PBEsol run on CaMgC4 [Cmmm] finished: theoretical smallest valence-to-conduction band gap at the same k-point = 2.482 eV